Ba₂IrIn₆ [P3̄m1] by DFT (r2SCAN) -> average net Bader charge per Ba atom 1.14 e, average net Bader charge per Ir atom -1.34 e, average net Bader charge per In atom -0.16 e
SrMg2PtSn [I4mm] by DFT (r2SCAN) -> electronic density of states at the Fermi level N(EF) 0.52 per eV per atom
Ca₂TbUO₆ [R3] by r²SCAN+U shifted to the HSE06 gap -> ordinary index no at 589 nm (E ⊥ c) 1.97, c-axis refractive index at 589 nm 1.95
SrCa₃Mg₄Si₈O₂₄ [P2] by DFT (r2SCAN) -> conduction-band density-of-states effective mass 0.45 mₑ, effective DOS Nc (T = 300 K) 7.6e+18 per cm³, energy separation to the next conduction band 1.30 eV, mh* 4.3 mₑ, hole DOS effective mass 5.6 mₑ, effective DOS Nv (T = 300 K) 3.4e+20 per cm³
Cu₆Au₃Ge [P2₁/m] by DFT (r2SCAN) -> avg. Bader vol. (Cu) 11.3 Å3, avg. Bader vol. (Au) 18.4 Å3, avg. Bader vol. (Ge) 14.8 Å3
Sc6Pd5Ga [Cmmm] by DFT (r2SCAN) -> Sc 3d electron count per atom (filled states) 1.7, mean energy of the filled scandium 3d states measured from the Fermi level -2.32 eV, Pd 4d electron count per atom (filled states) 9.3, mean energy of the filled palladium 4d states measured from the Fermi level -3.65 eV, Ga 4s electron count per atom (filled states) 1.3, mean energy of the filled gallium 4s states measured from the Fermi level -6.56 eV
CaRuRh₂Ga₄ [R3̄m] by DFT (r2SCAN) -> Ru 4d electron count per atom (filled states) 7.6, mean energy of the filled ruthenium 4d states measured from the Fermi level -2.24 eV, Rh 4d electron count per atom (filled states) 8.4, mean energy of the filled rhodium 4d states measured from the Fermi level -2.45 eV, Ga 4s electron count per atom (filled states) 1.1, mean energy of the filled gallium 4s states measured from the Fermi level -6.80 eV
Ca₂Ir₂Ge [C2/c] by DFT (r2SCAN) -> shear elastic modulus 42.0 GPa, Young modulus 110 GPa, Poisson ratio 0.32, ρ_calc 8.60 g/cm³, K 95.2 GPa, A^U 0.49
HgCd₅O₆ [C2/m] by DFT (r2SCAN) -> ρ × λ (worst axis) 467 ×10⁻¹⁶ Ω m²
Ca₃Sb₂Te₂S₄ [R3̄m] by hybrid DFT (HSE06) -> calculated Eg^dir 1.54 eV, calculated band gap in the presence of spin-orbit coupling 1.24 eV, calculated lowest direct energy gap with spin–orbit effects 1.24 eV
KMn₂O(HPO₄)(PO₄) [P2₁/m] by r²SCAN+U -> avg. Bader vol. (K) 18.6 Å3, avg. Bader vol. (Mn) 8.1 Å3, avg. Bader vol. (H) 1.6 Å3, avg. Bader vol. (P) 2.8 Å3, avg. Bader vol. (O) 15.2 Å3
Zr₄TiFe₅ [P4/mmm] by DFT (r2SCAN) -> Im ε_inter at ħω = 0.5 eV 42, Im ε_inter at ħω = 0.75 eV 18, Im ε_inter at ħω = 1 eV 18, Im ε_inter at ħω = 1.25 eV 19, Im ε_inter at ħω = 1.5 eV 20, Im ε_inter at ħω = 2 eV 18